Computed values

PBEsol+DMFT run on tetragonal ordered W0.5Mo0.5GeSi (P4/mmm), (110) slab, film thickness 4.6 Å finished: maximum PM-phase persistent d-shell moment = 0.205 μB, largest unscreened (instantaneous) d-shell local moment = 1.806 μB, quasiparticle mass renormalisation = 1.070
PBEsol+DMFT run on CoNi2Al4 (R-3m), Fe substituting for Ni, 1 in 8 finished: maximum PM-phase persistent d-shell moment = 0.282 μB, largest unscreened (instantaneous) d-shell local moment = 1.653 μB
PBEsol+DMFT run on MoVSn2S8 (P3m1) finished: maximum PM-phase persistent d-shell moment = 0.743 μB, largest unscreened (instantaneous) d-shell local moment = 1.906 μB
PBEsol+DMFT run on tetragonal Co4 Ir3 Pt1 (P4mm) finished: maximum PM-phase persistent d-shell moment = 1.345 μB, largest unscreened (instantaneous) d-shell local moment = 1.788 μB, quasiparticle mass renormalisation = 2.454
PBEsol+DMFT run on rhombohedral Ca1 Ni1 O8 Pt3 (R-3m), V_{O}^0 (next to 1 Ni and 2 Pt), calculated in a cell of 26 atoms finished: maximum PM-phase persistent d-shell moment = 1.901 μB, largest unscreened (instantaneous) d-shell local moment = 1.928 μB
PBEsol+DMFT run on MgMnIn4Se8 (R3m) (remark: not the ground state) finished: maximum PM-phase persistent d-shell moment = 4.510 μB, largest unscreened (instantaneous) d-shell local moment = 4.551 μB
PBEsol+DMFT run on orthorhombic Co1 Ni5 Pt6 (Cmmm), (010) slab, film thickness 5.7 Å finished: maximum PM-phase persistent d-shell moment = 1.725 μB, largest unscreened (instantaneous) d-shell local moment = 1.958 μB
PBEsol+DMFT run on tetragonal Co2 Ir1 Rh1 (I-4m2) finished: maximum PM-phase persistent d-shell moment = 0.674 μB, largest unscreened (instantaneous) d-shell local moment = 1.627 μB
PBEsol+DMFT run on V3WMn4 (Pmmm) finished: maximum PM-phase persistent d-shell moment = 0.120 μB, largest unscreened (instantaneous) d-shell local moment = 1.866 μB
PBEsol+DMFT run on rhombohedral Ba3 Ni1 O4 (R-3c) finished: maximum PM-phase persistent d-shell moment = 1.882 μB, largest unscreened (instantaneous) d-shell local moment = 1.926 μB
PBEsol+DMFT run on VMnRuZn (F-43m), Mo substituting for Ru, 1 in 8 finished: maximum PM-phase persistent d-shell moment = 2.354 μB, largest unscreened (instantaneous) d-shell local moment = 2.893 μB
PBEsol+DMFT run on LaCo2 (P6/mmm), Lu substituting for La, 1 in 8 finished: maximum PM-phase persistent d-shell moment = 0.518 μB, largest unscreened (instantaneous) d-shell local moment = 1.514 μB
PBEsol+DMFT run on β-divanadium pentoxide finished: maximum PM-phase persistent d-shell moment = 0.062 μB, largest unscreened (instantaneous) d-shell local moment = 1.463 μB
PBEsol+DMFT run on orthorhombic O4 Ti1 V1 (Pmc21) finished: maximum PM-phase persistent d-shell moment = 0.944 μB, largest unscreened (instantaneous) d-shell local moment = 1.581 μB
PBEsol+DMFT run on tetragonal Hf1 N5 V1 Zr3 (I4mm), (110) slab, film thickness 6.7 Å (remark: not the ground state) finished: maximum PM-phase persistent d-shell moment = 1.592 μB, largest unscreened (instantaneous) d-shell local moment = 2.272 μB
PBEsol+DMFT run on monoclinic sodium nickel dioxide (P21/c) finished: maximum PM-phase persistent d-shell moment = 1.003 μB, largest unscreened (instantaneous) d-shell local moment = 1.370 μB, quasiparticle mass renormalisation = 3.928